Computed values

crystal; symmetry; system; functional; remark; result
Al; Fm-3m; substitutional Si (SiAl), 1 in 27; SevenNet-0 (machine-learned potential); -; ΔE_sub 0.28 eV
Cd7Ag; Fm-3m; -; vdW-DF-C09; -; volume 19.9 Å³ per atom
GaS; P6_3mc; -; r2SCAN+D3(BJ); -; CBM effective mass 0.51 m₀
tetragonal KHF2(100) slab; -; 11.2 Å film; DFT (r2SCAN); -; calculated E_gap 7.81 eV
GeSSe; -; neutral S vacancy in a sheet, 36-atom cell; DFT (PBE); doubtful; work function φ 5.32 eV
In2GaAlSb4; P1; neutral Sb vacancy (next to 1 Al, 2 Ga and 1 In), 32-atom cell, from the pure elements; DFT (PBE); -; ΔEf 2.57 eV
FeSi-type RuSi(001) slab; -; 4.7 Å film; DFT-LDA; -; work function φ 4.88 eV
ordered Zr0.5Ti0.5N(11-20) slab; P-6m2; 4.6 Å film; DFT (PBE); doubtful: it includes the strain energy of another functional's geometry; γ_surf 2.46 J m-2
Cu3TaSe2S2; Cmm2; -; DFT (PBEsol); -; volume 20.8 Å³ per atom
PtSSe; -; neutral S antisite on the Se site (SSe) in a sheet, 36-atom cell, from the pure elements; SevenNet-0 (machine-learned potential); -; ΔEf 0.05 eV
ordered TiSi0.5Ge0.5; C2/m; As replacing Si (AsSi), 25% As; DFT (PBEsol); -; mean density of states in a window of roughly ±0.4 eV centred on EF 0.611 states/eV per atom
ordered Sn0.5Si0.5O2(100) slab; Pmn2_1; 7.5 Å film; DFT (PBE); doubtful: the cell's symmetry or starting geometry may have kept it from a lower structure; electron affinity (EA) 6.00 eV
InGaAlAs3; Imm2; -; HSE06@PBE; -; calculated E_gap 1.25 eV
NiVTe4; P21/m; (010) surface, 7.2 Å film; DFT (PBEsol); -; work function φ 4.65 eV
WTiSi2(100) slab; Imm2; 4.6 Å film; DFT (PBEsol); -; γ_surf 2.39 J m-2
Hf2ZrSnO8; Pmmm; neutral O vacancy (VO) (next to 3 Hf), 24-atom cell, from the pure elements; vdW-DF; doubtful: it includes the strain energy of another functional's geometry; ΔEf 7.15 eV
InSb; -; (010) slab, about 9 Å thick; DFT-LDA; doubtful; mean density of states in a window of roughly ±0.2 eV centred on EF 0.383 states/eV per atom
In2SiGeO7; Cm; -; DFT (PBEsol); -; volume 12.5 Å³ per atom
InVC2(11-20) slab; R3m; 8.5 Å film; DFT-LDA; -; VBM depth below vacuum 4.42 eV
TiPtNiAl3(010) slab; Amm2; 7.8 Å film; DFT (PBEsol); -; work function φ 4.45 eV
ordered HgTe0.75Se0.25; P-43m; -; rSCAN; -; calculated E_gap 0.00 eV
RuCoSi2; -; (001) slab, about 9 Å thick, with Ir for the outermost Ru; DFT (PBE); -; work function φ 4.67 eV
ZrN(10-10) slab; P6_3/mmc; 8.3 Å film; DFT (PBEsol); -; mean density of states in a window of roughly ±0.2 eV centred on EF 0.387 states/eV per atom
La2PI2; P-3m1; nanosheet, 2 layers; PBE+D3(BJ); -; "nearest-neighbor distance averaged over all atoms 3.074 Å; thickness between the outermost atoms 18.31 Å; mean interlayer spacing ⟨d⟩ 10.82 Å"